Calculated properties

Within BLYP+SOC, Ta$_{2}$WFe in P4/mmm, tetragonal (alternating spin-up and spin-down (110) planes) is found to have a net moment of 0.00 μB per atom.

Within TPSS, MnFe$_{4}$Pd$_{2}$Ni in P4/mmm, tetragonal is found to have a net moment of 2.01 μB per atom.

USn in I41/amd was studied in HSE06 (remark: doubtful: it relaxed to a cell whose proportions differ from the given one's by over 8%), where its net moment equals 1.57 μB per atom.

MnOsSi$_{2}$ in P2$_{1}$, monoclinic (pressurized to 3 GPa) was studied in r2SCAN, where its net moment equals 0.56 μB per atom.

Within mBEEF, TiTaFeCo in F-43m (-3% biaxial strain in the (001) plane, other dimensions held) is found to have a net moment of 0.47 μB per atom.

Within HSE12, ordered Cs$_{1.5}$Rb$_{0.5}$IrClBr$_{5}$ in Pmm2, orthorhombic (pressurized to 2 GPa) (remark: doubtful: the run may have ended in a false, metastable or unconverged electronic or spin state) is found to have a net moment of 0.00 μB per atom.

Within HSE06, ScMnAsO in P4/nmm, tetragonal (90° spiral spin structure) (remark: doubtful) is found to have a net moment of 0.00 μB per atom.

YFe$_{2}$Ge$_{2}$ in I4/mmm, tetragonal (+0.75% (001) biaxial strain) was studied in PBEsol+SOC, where its net moment equals 0.16 μB per atom.